Simulation summary

r2SCAN run on Sr2CoN2 (space group #12) finished: magnetic moment = 0.0 μB per atom
r2SCAN+U run on CuCoF5 (space group #15) finished: magnetic moment = 0.0 μB per atom
r2SCAN+U run on K2NaCo2F7 (space group #5) finished: magnetic moment = 0.0 μB per atom
r2SCAN+rVV10 run on C2H10CeCl3O3 (space group #2) finished: magnetic moment = 0.1 μB per atom